First-principles data

LDA predicts that Al8 Co1 Sc2 [P4/mmm, No. 123] has an enthalpy of formation of -0.53 eV atom⁻¹.
AM05 predicts that N1 O3 Sc4 [Pm-3m, No. 221] has an enthalpy of formation of -2.92 eV atom⁻¹.
PET-MAD-S 1.6 (machine-learned potential) gives Zr2GeC [R-3m] an enthalpy of formation of -0.92 eV atom⁻¹.
HSE06 predicts that Li2AgAs [P63/mmc] has an enthalpy of formation of -0.57 eV atom⁻¹.
r2SCAN+D3(BJ) gives S4 Se2 Sn2 Zr1 [P3m1, No. 156] an enthalpy of formation of -0.94 eV atom⁻¹.
vdW-DF2 predicts that F5 Li2 O1 W1 [Cm, No. 8] (remark: doubtful: it includes the strain energy of another functional's geometry) has an enthalpy of formation of -2.96 eV atom⁻¹.
HSE06 gives Ru3 W1 [Pm-3m, No. 221] (remark: doubtful: it includes the strain energy of another functional's geometry) an enthalpy of formation of -0.03 eV atom⁻¹.
r2SCAN predicts that Mo1 Ni4 [R-3m, No. 166] has an enthalpy of formation of 0.16 eV atom⁻¹.
PBEsol predicts that ZrNiAuAl [P-6m2] has an enthalpy of formation of -0.63 eV atom⁻¹.
LAK gives Mg2 Se1 Te1 [P3m1, No. 156] an enthalpy of formation of -1.17 eV atom⁻¹.
PBEsol predicts that Ag1 Au3 Pd6 Sn2 [Cm, No. 8] has an enthalpy of formation of -0.34 eV atom⁻¹.
mBEEF gives Au2 Mo1 Zr3 [P4/mmm, No. 123] (remark: doubtful: it includes the strain energy of another functional's geometry) an enthalpy of formation of -0.50 eV atom⁻¹.
r2SCAN predicts that Rh3 Ta1 Ti2 [P4/mmm, No. 123] has an enthalpy of formation of -0.70 eV atom⁻¹.
r2SCAN gives vacancy-ordered double perovskite Cs2HfCl6 an enthalpy of formation of -2.34 eV atom⁻¹.
r2SCAN+SOC predicts that Ti2Ru2CN [Imm2] (remark: doubtful: it includes the strain energy of another functional's geometry) has an enthalpy of formation of -0.56 eV atom⁻¹.
LDA predicts that Ag2HgSiTe4 [I-42m] has an enthalpy of formation of -0.04 eV atom⁻¹.